Computed values

At the LAK on r²SCAN geometries level, an O atom (bonded to 3 In and 1 Zn; 3.70 Å from the defect) at an O vacancy (charge +2; the missing O was bonded to 2 In and 1 Zn; nearest metals Zn at 2.1 Å, In at 2.5 Å, In at 2.5 Å, Zn at 2.6 Å and In at 3.4 Å) in amorphous indium zinc oxide with an atomic In:Zn ratio of 5:1 (remark: such values missed their lab check; a learned potential made the glass) shows a ¹⁷O quadrupole coupling constant (C_Q) of 2.54 MHz. According to LAK ΔSCF on r²SCAN geometries, an O atom (neighbours Zn at 1.97 Å (which has 4 O), Zn at 1.98 Å (4 O), Zn at 1.99 Å (4 O), In at 2.10 Å (5 O); 3.58 Å from the defect) at an O vacancy (charge +2; the missing O was bonded to 1 In and 2 Zn; nearest metals In at 2.1 Å, Zn at 2.3 Å, Zn at 2.4 Å, Zn at 3.1 Å and Zn at 3.1 Å) in amorphous In-Zn oxide (In:Zn = 1:5) (remark: not checked against measurements; a learned potential made the glass; without the cell's charged background, about 0.2 eV higher per unit of positive charge) has an O 1s XPS binding energy shift vs. the mean over O atoms in the defect-free film of 0.10 eV. At the HSE06-D3(BJ)//r²SCAN+rVV10 level, the etch step (*Ge)2(*GeH)GeF + F(g) → (*Ge)(*GeH)GeF2 + *Ge• (F• breaking the Ge-Ge back bond) on Ge(100)-(2×1), with one H on each dimer atom (1.28 nm² cell) (remark: this method missed its lab check on barriers; a barrierless path may exist; a lower path may exist; its electronic state is in doubt; semilocal DFT tends to lower or remove radicals' barriers; the etchant has already bound at the start; the saddle may be that of another motion) shows a barrier height measured from the initial state of the reaction path of 0.13 eV and a transition-state energy relative to the separated reactants of -2.42 eV. According to r²SCAN with a full core hole, an O atom (neighbours Ga at 1.84 Å (which has 4 O), Ga at 1.92 Å (5 O), Ga at 1.97 Å (5 O)) in amorphous gallium zinc oxide with an atomic Ga:Zn ratio of 5:1 (no defects, quench no. 3, restructured to lower energy, spectral broadening 1 eV, energy calibration based on the experimental peak position of ZnO) (remark: such values missed their lab check; a learned potential made the glass) has an oxygen K-edge XAS onset (0.25 Mb cross-section threshold) of 532.79 eV, an O K-edge XAS intensity-weighted average energy (IWAE, 528–548 eV) of 538.80 eV and a position of the only O K-edge absorption peak of 535.0 eV. According to r²SCAN+rVV10//rev-vdW-DF2, HBr* on Al-terminated D0₂₃ (tI16) ZrAl3(110) (remark: the same calculation in rev-vdW-DF2 missed its lab check on binding energies) has a ΔG_ads (harmonic approximation, 200 °C, 10 Pa) of 0.71 eV, a ΔG_ads (harmonic approximation, 300 °C, 10 Pa) of 0.91 eV and a ΔG_ads (harmonic approximation, 400 °C, 10 Pa) of 1.11 eV. According to rev-vdW-DF2, monolayer SnSe2 on a polar monolayer of CuBiP2Se6 (√3×√3 on 1×1 cells, rotated by 30°, the polar layer strained to fit, as the polar layer's dipole switches from away from SnSe2 to toward it) (remark: not checked against measurements; sensitive to the choice of valence shells) has a ΔE per unit area of -0.32 meV/Å². According to binary-encounter-Bethe (BEB) theory on G0W0 levels//ωB97X-D3(BJ), gaseous Zr(SiMe3)Cl3 (name: trichloro(trimethylsilyl)zirconium) (remark: not checked against measurements) has a k_ion (Maxwellian electrons, kBT = 2 eV) of 7.3e-16 m³/s, a k_ion (Maxwellian electrons, kBT = 3 eV) of 6.1e-15 m³/s, a k_ion (Maxwellian electrons, kBT = 5 eV) of 4e-14 m³/s and a k_ion (Maxwellian electrons, kBT = 10 eV) of 2.1e-13 m³/s. At the rev-vdW-DF2 level, atomic Al adsorbed on Rh(111) precovered with 11.4 Al per nm² (1.57 nm² cell) (remark: the surface itself rearranges; the layer has a lower arrangement that the search missed; the search may have missed a lower arrangement of the layer) shows a smallest bond length between Al of the adsorbate and Rh of the surface of 2.50 angstrom and a shortest bond from adsorbate Al to surface Al of 2.70 angstrom.